DFT results

formula & case & functional & remark & shift of the centroid of the O K-edge absorption (relative to the same atom without the defect, mean over the 3 sites where it's bonded to 3 Ga) [eV] & shift of the centroid of the O K-edge absorption (relative to the same atom without the defect, mean over the 3 sites where it's bonded to 2 In and 1 Ga) [eV] & shift of the centroid of the O K-edge absorption (relative to the same atom without the defect, mean over the 3 sites where it's bonded to 1 In and 2 Ga) [eV] & shift of the centroid of the O K-edge absorption (relative to the same atom without the defect, mean over the 4 sites where it's bonded to 1 In, 2 Ga and 1 Zn) [eV] \\
\hline
amorphous 1:2:1 indium-gallium-zinc oxide & O atom (of those within 4 Å) whose 1s level changes most at an O vacancy (charge +2) & LAK with a full core hole on r²SCAN geometries & such values missed their lab check; a learned potential made the glass; some sites aren't minima in HSE06; some sites include a lasting rearrangement of the glass & -0.10 & 0.02 & -0.29 & -0.29 \\